Simulation summary

- bare Ru(0001), C atom (bonded to H, 2 C and Mo, and to Ru of the surface; C-C 1.47 Å, C-Mo 2.41 Å, C-surface Ru 2.25 Å) of intact adsorbed Mo(C6H6)2, coverage 0.99 per nm²: RPBE ΔSCF on r2SCAN+rVV10 geometries (remark: its lab check passed, but had no case like this; partly dissociated, with a bond stretched by over 18%; at best metastable, as a reacted form is lower) core-level C 1s binding energy (from the Fermi level, calibrated to one measured line) 284.34 eV
- pristine surface of amorphous Al2O3, C atom (in C2H3O2; bonded to 2 O and C) of reacted acetic acid (split into C2H3O2 (on Al) and H (on O)), adsorbed at a surface density of 0.90 × 10¹⁴ per cm²: PBEsol ΔSCF on r2SCAN+rVV10 geometries (remark: one small patch, and a learned potential made the glass; other products may be lower; less sure, as electrons probably drifted into a level that the hole pulls down) core-level C 1s binding energy (from the vacuum level of the adsorbate-free surface, calibrated to one measured line) 294.39 eV
- bare β-Ga2O3(010), C atom (bonded to H and 2 O, and to O of the surface) of intact adsorbed HCOOH, coverage 0.73 per nm²: r2SCAN ΔSCF on r2SCAN+rVV10 geometries (remark: its lab check passed, but had no case like this; the surface is metastable, as it has a lower form; at best metastable, as a reacted form is lower; a bond of the surface opens) core-level C 1s binding energy (from the vacuum level of the adsorbate-free surface, calibrated to one measured line) 294.78 eV
- pristine Cu(111), C atom (in CO; bonded to O, and to 3 Cu of the surface) of the adsorbed product of the step Ni(CO)4 → Ni(CO)3* + CO*, adsorbed at a surface density of 1.14 × 10¹⁴ per cm²: PBEsol ΔSCF on r2SCAN+rVV10 geometries (remark: its lab check passed, but had no case like this; the product may have lower forms) core-level C 1s binding energy (from the Fermi level, calibrated to one measured line) 285.75 eV
- (101) surface of α-cristobalite SiO2 with a single-silanol density of 4.9 nm⁻², C atom (in CH3F4W; bonded to 3 H and W) of the adsorbed product of the step O-WF5* + AlMe3 → O-WMeF4* + AlMe2F (earlier: WF6 binds at O-H and loses F as HF), adsorbed at a surface density of 0.61 × 10¹⁴ per cm²: r2SCAN ΔSCF on r2SCAN+rVV10 geometries (remark: its lab check passed, but had no case like this; the product may have lower forms) core-level C 1s binding energy (from the vacuum level of the adsorbate-free surface, calibrated to one measured line) 289.87 eV
- pristine β-Si3N4(10-10), C atom (in CH3; bonded to 3 H, and to Si of the surface; one of 2 alike) of reacted GaMe3 (split into CH3Ga (on N) and 2 × CH3 (on Si)), adsorbed at a surface density of 0.76 × 10¹⁴ per cm²: HSE06 ΔSCF on r2SCAN+rVV10 geometries (remark: its lab check passed, but had no case like this; other products may be lower) core-level C 1s binding energy (from the vacuum level of the adsorbate-free surface, calibrated to one measured line) 290.27 eV
- Ge(100)-(2×1):H,OH with one of each on every dimer and all OH along the same edge of the row, C atom (in C4H13N2Si; bonded to 3 H and N; one of 4 alike) of the adsorbed product of the step O-H* + SiH(NMe2)3 → O-SiH(NMe2)2* + HNMe2, adsorbed at a surface density of 0.78 × 10¹⁴ per cm²: r2SCAN ΔSCF on r2SCAN+rVV10 geometries (remark: its lab check passed, but had no case like this; the product may have lower forms) core-level C 1s binding energy (from the vacuum level of the adsorbate-free surface, calibrated to one measured line) 290.59 eV
- bare m-ZrO2(-111) surface, C atom (bonded to 2 H, C and Zn, and to Zr of the surface) of intact adsorbed ZnEt2, adsorbed at a surface density of 0.75 × 10¹⁴ per cm²: HSE06 ΔSCF on r2SCAN+rVV10 geometries (remark: its lab check passed, but had no case like this) core-level C 1s binding energy (from the vacuum level of the adsorbate-free surface, calibrated to one measured line) 288.56 eV
- bare Mo(110), C atom (bonded to H and 2 C, and to 2 Mo of the surface; one of 3 alike) of intact adsorbed MgCp2, coverage 0.89 per nm²: RPBE ΔSCF on r2SCAN+rVV10 geometries (remark: its lab check passed, but had no case like this; partly dissociated, with a bond stretched by over 18%) core-level C 1s binding energy (from the Fermi level, calibrated to one measured line) 284.16 eV
- Si(100)-(2×1):H,OH with one of each on every dimer and all OH along the same edge of the row, C atom (in a molecule with no bond to the surface; bonded to 3 H and S) of intact adsorbed MeSO3H, adsorbed at a surface density of 0.85 × 10¹⁴ per cm²: r2SCAN ΔSCF on r2SCAN+rVV10 geometries (remark: its lab check passed, but had no case like this; the surface is metastable, as it has a lower form; at best metastable, as a reacted form is lower) core-level C 1s binding energy (from the vacuum level of the adsorbate-free surface, calibrated to one measured line) 291.04 eV
- bare Co(0001), C atom (bonded to H, 2 C and Ru; one of 5 alike) of intact adsorbed RuCp2, coverage 1.19 per nm²: PBEsol ΔSCF on r2SCAN+rVV10 geometries (remark: its lab check passed, but had no case like this; partly dissociated, with a bond stretched by over 18%; at best metastable, as a reacted form is lower) core-level C 1s binding energy (from the Fermi level, calibrated to one measured line) 284.74 eV
- pristine Pd(111), C atom (in C6H14NSi; bonded to 3 H and C; one of 4 alike) of reacted SiH3(NiPr2) (split into C6H14NSi (on Pd) and 3 × H (on Pd)), adsorbed at a surface density of 0.95 × 10¹⁴ per cm²: PBEsol ΔSCF on r2SCAN+rVV10 geometries (remark: its lab check passed, but had no case like this; other products may be lower; the hole is probably overscreened in this small cell) core-level C 1s binding energy (from the Fermi level, calibrated to one measured line) 284.45 eV